r2SCAN gives Ti at an interstitial site (Ti_{i}) in m-hafnium(IV) oxide (in its lowest form at each charge) (remark: not checked against measurements) a lowest principal value of the defect elastic dipole, q = +4, Fermi energy at the valence-band maximum (expansion positive) of 4.0 eV, a middle principal elastic dipole moment at charge +4, Fermi level at VBM (sign convention: positive expands the crystal) of 17.0 eV and a largest principal value of the elastic dipole tensor in charge state +4 with the Fermi level at the VBM (positive for lattice expansion) of 29.1 eV.